First-principles data

formula	space group	system	theory	remark	E_surf [J m⁻²]	measured
NiCoGeSi3(11-20) slab	R3m	film thickness 5.8 Å	PET-OMat-S (machine-learned potential)	-	1.3	-
YTlBr4	Cmmm	(010) surface, 5.2 Å film	PET-MAD-S 1.6 (machine-learned potential)	-	0.0	-
B1 NaBr(001) slab	-	film thickness 11.9 Å	AM05	-	0.1	surface energy = 0.178 J/m² ((001) face, extrapolated to 0 K, cleavage or contact angle)
Na2O(111) slab	Fm-3m	film thickness 12.8 Å	DFT (LDA)	doubtful: it includes the strain energy of another functional's geometry	0.5	-
ZnCuSe2(11-20) slab	R3m	film thickness 7.8 Å	PW91	doubtful: it includes the strain energy of another functional's geometry	0.4	-
CrTiN2(110) slab	P4/mmm	film thickness 6.2 Å	DFT-PBEsol	-	1.4	-
PdLi2O2(010) slab	Immm	film thickness 7.6 Å	CHGNet 0.3.0 (machine-learned potential)	-	0.4	-
Al3Cu4(11-20) slab	R-3m	film thickness 5.4 Å	RPBE	doubtful: it includes the strain energy of another functional's geometry	1.2	-
TiSi(010) slab	Cmmm	film thickness 12.4 Å	DFT-PBEsol	-	1.4	-
Y2O3(0001) slab	R-3c	film thickness 7.6 Å	DFT (LDA)	doubtful: it includes the strain energy of another functional's geometry	1.6	Y2O3 (cubic, Ia-3): mean surface energy = 1.66 J/m² (surface enthalpy)
wurtzite CdTe(11-20) slab	-	film thickness 7.0 Å	revPBE+D3(BJ)	doubtful: it includes the strain energy of another functional's geometry	0.4	-
hcp Tl(11-20) slab	-	film thickness 10.3 Å	DFT-r2SCAN	doubtful: it includes the strain energy of another functional's geometry	0.4	Tl (phase not stated): mean surface energy = 0.562 J/m² (545 K, in vacuum or argon)
TiMoSi2	P21/m	(100) surface, 9.7 Å film	optB88-vdW	-	1.7	-
B3As2Sb(100) slab	Imm2	film thickness 3.5 Å	DFT (LDA)	-	1.3	-
bcc Nb(110) slab	-	film thickness 11.7 Å	DFT-PBE	-	2.1	Nb (Im-3m): mean surface energy = 2.1 J/m² (high temperature, near melting point)
PbMg(100) slab	Pmma	film thickness 8.0 Å	SevenNet-0 (machine-learned potential)	-	0.3	-
AuCoSe4(010) slab	P2_1/c	film thickness 12.0 Å	DFT-r2SCAN	doubtful: it includes the strain energy of another functional's geometry	0.3	-
Li2O(111) slab	Fm-3m	film thickness 10.7 Å	revPBE	doubtful: it includes the strain energy of another functional's geometry	0.4	-
wurtzite InN	P63mc	(11-20) surface, 7.1 Å film	DFT-PBEsol	-	1.4	-
ReGe2	C2/m	(100) surface, 8.0 Å film	DFT-PBEsol	-	1.8	-
Cs2O(11-20) slab	R-3m	film thickness 10.7 Å	PET-OMat-S+D3(BJ) (machine-learned potential)	-	0.3	-
stishovite (SiO2)	P4_2/mnm	(001) slab, film thickness 5.4 Å	DFT-PBEsol	doubtful: it includes the strain energy of another functional's geometry	1.9	SiO2 (phase not stated): mean surface energy = 0.307 J/m² (silica)
W2Mo	Fmmm	(010) surface, 4.5 Å film	DFT-PBEsol	-	3.3	-
hafnon (HfSiO4)	-	(110) slab, film thickness 4.7 Å	DFT (LDA)	-	1.8	-
InHg2(100) slab	I4/mmm	film thickness 5.5 Å	DFT-PBEsol	-	0.5	-
CuAl(11-20) slab	P-6m2	film thickness 8.4 Å	DFT-PBE	-	1.1	-
GaB2As3(100) slab	Imm2	film thickness 3.6 Å	DFT-r2SCAN	-	0.7	-
Na2S	Pnma	(010) surface, 4.3 Å film	DFT-PBE	-	0.3	-
AlTiO3(11-20) slab	R3c	film thickness 4.9 Å	MACE-MPA-0 (machine-learned potential)	-	1.1	-
ZnGePAs	R3m	(11-20) surface, 3.9 Å film	PET-MAD-S 1.6 (machine-learned potential)	-	0.6	-
MoPt	Pmma	(100) surface, 11.3 Å film	PET-MAD-S 1.6 (machine-learned potential)	-	2.5	-
ZnRu2Ge(110) slab	P4/mmm	film thickness 8.4 Å	DFT-r2SCAN	-	1.8	-